DFT results

When Ti replacing Si at the Σ3 (112)[1-10] symmetrical tilt grain boundary in C1 CoSi2 (substituting for Si 2.4 Å from the boundary plane, one solute atom per 1.04 nm²) is calculated with r2SCAN meta-GGA (remark: not checked against measurements), the segregation energy from a substitutional site in bulk CoSi2 (negative if bound) is -0.33 eV.